## tetragonal TiNb₂Al₂ in #127, Hf at the Ti position, substituted fraction x = 1/6
r²SCAN results
substitution energy: -0.21 eV

## trigonal Ga₃AlN₂P₂ in #156, C at the N position (next to 1 Al and 3 Ga), substituted fraction x = 1/8
LDA results
remark: doubtful: it includes the strain energy of another functional's geometry
substitution energy: 2.09 eV